First-principles data

According to HSE06 on r2SCAN geometries, an O atom (bonded to 2 Ga and 1 Zn at 1.85 to 2.03 Å) in amorphous InGaZnO$_{4}$ generated with a cooling rate of 270 K/ps (melt-quench model no. 1, without defects) (remark: such values missed their lab check; a learned potential made the glass) has a ¹⁷O quadrupolar coupling constant C_Q of 4.88 MHz.